DFT results

the (101) LiBiF4 surface (I4_1/a) was studied in r2SCAN+rVV10, where its ionization potential equals 7.9 eV.
the (010) KMgPO4·H2O surface (Pmn2_1) was studied in r2SCAN+rVV10, where its ionization potential equals 4.9 eV.
Within r2SCAN+rVV10, the (001) stannite Ag2CdGeSe4 surface is found to have an ionization potential of 5.3 eV.
Within r2SCAN meta-GGA, the (110) Bi6Cr2O15 surface (Ccc2) (non-spin-polarized) is found to have an ionization potential of 7.8 eV.
The (01-12) surface of MgCN2 (R-3m) was studied in r2SCAN meta-GGA, where its ionization potential equals 5.7 eV.
the (100) Ca3LaSb3 surface (P2_13) was studied in r2SCAN+rVV10, where its ionization potential equals 4.2 eV.
the (010) Cs2ZrBi2 surface (Ibam) was studied in r2SCAN meta-GGA, where its ionization potential equals 2.4 eV.
the (010) kröhnkite-type Na2Cd(SO4)2·2H2O surface was studied in r2SCAN+rVV10, where its ionization potential equals 7.0 eV.
Within r2SCAN meta-GGA, the (010) Cs2SiP2 surface (Ibam) is found to have an ionization potential of 1.9 eV.
Within r2SCAN meta-GGA, the (110) surface of Mg2ZnSeS2 (Cmc21) is found to have an ionization potential of 6.7 eV.
the (0001) Bi2Sn2S5 surface (P-3m1) was studied in r2SCAN+rVV10, where its ionization potential equals 5.8 eV.
Within r2SCAN+rVV10, the (010) surface of Ag2I3Cl (P-1) is found to have an ionization potential of 6.3 eV.
Within r2SCAN+rVV10, the (100) KInTe2 surface (I4/mcm) is found to have an ionization potential of 5.6 eV.
Within r2SCAN+rVV10, the (10-10) Cs3OBr surface (P6_3/mmc) is found to have an ionization potential of 2.9 eV.
Within r2SCAN+U, the (010) NiAsO3 surface (P2_1/c) is found to have an ionization potential of 6.0 eV.
Within r2SCAN+rVV10, the (100) InGaAlSb3 surface (Imm2) is found to have an ionization potential of 4.8 eV.